DFT results

GaN, Fe_i center, N↑ − N↓ equivalent to 4 μB at q = +2 and 3 μB at q = +1; r²SCAN (remark: this method missed its lab check); (2+/+) CTL above the VBM: 1.20 eV; (2+/+) CTL below the CBM: 1.16 eV
InAlP2 (P-4m2, #115), Sb_P center; HSE06 (remark: not converged with the cell's size; a charge may not be stable); (+/0) CTL above the VBM: 0.01 eV; (+/0) CTL below the CBM: 2.26 eV
ZrSiO4 (I4_1/amd, #141), Be_Zr center; HSE06 (remark: the host's gap may be too narrow); (2+/0) CTL above the VBM: 1.14 eV; (2+/0) CTL below the CBM: 5.32 eV; (0/2−) CTL above the VBM: 1.52 eV; (0/2−) CTL below the CBM: 4.94 eV
ZnTe, Sn_Zn center, ground-state configuration in each charge state; r²SCAN (remark: not checked against measurements); (2+/+) CTL above the VBM: 0.39 eV; linear pressure coefficient of ε(+2/+1) − E_VBM: -1 meV/GPa; pressure dependence of the (+2/+1) level depth below EC, d(EC − ET)/dP: 102 meV/GPa